Calculated properties

When the yttrium titanium oxide YTi2O5 (Pmmn) is calculated with r2SCAN, the nearest neighbours (Ti–O) is 1.77 Å and the nearest neighbours (Y–O) is 2.30 Å.
We ran r2SCAN+U on FeCaGe2O6 (C2/c) and found that its nearest neighbours (Ge–O) is 1.71 Å, its nearest neighbours (Fe–O) is 2.10 Å and its nearest neighbours (Ca–O) is 2.35 Å.
When tetragonal perovskite HfSrO3 is calculated with r2SCAN, the nearest neighbours (Hf–O) is 2.07 Å and the nearest neighbours (Sr–O) is 2.61 Å.
We ran r2SCAN on CaCu5-type Pt5Sr and found that its nearest neighbours (Pt–Pt) is 2.69 Å and its nearest neighbours (Sr–Pt) is 3.15 Å.
When RuAl6 (Cmcm) is calculated with r2SCAN, the nearest neighbours (Ru–Al) is 2.50 Å.
We ran r2SCAN+rVV10 on TcSO6F (P21/c) and found that its nearest neighbours (S–O) is 1.45 Å, its nearest neighbours (S–F) is 1.54 Å and its nearest neighbours (Tc–O) is 1.67 Å.
When the hafnium telluride Hf3Te2 (I4/mmm) is calculated with r2SCAN+rVV10, the nearest neighbours (Hf–Te) is 2.92 Å.
We ran r2SCAN on the vanadium phosphide V2P (Pnma) and found that its nearest neighbours (V–P) is 2.32 Å.
We ran r2SCAN on Sc3C4 (P4/mnc) and found that its nearest neighbours (C–C) is 1.28 Å and its nearest neighbours (Sc–C) is 2.16 Å.
When AgSH (Aem2) is calculated with r2SCAN+rVV10, the nearest neighbours (H–S) is 1.35 Å and the nearest neighbours (Ag–S) is 2.38 Å.
When the gallium vanadium selenide GaVSe3 (P21/m) is calculated with r2SCAN+rVV10, the nearest neighbours (Ga–Se) is 2.33 Å and the nearest neighbours (V–Se) is 2.42 Å.
When the bismuth selenide Bi8Se7 (P-3m1) is calculated with r2SCAN+rVV10, the nearest neighbours (Bi–Se) is 2.87 Å and the nearest neighbours (Bi–Bi) is 3.00 Å.